Compound	Space group	Case	Functional	Remark	E_surf [J m-2]
Cr2C (11-20)	#166	t_film = 5.5 Å	PET-OMat-S (machine-learned potential)	-	3.1
YNiSn (10-10)	#189	t_film = 12.5 Å	r2SCAN+rVV10	doubtful: it includes the strain energy of another functional's geometry	1.7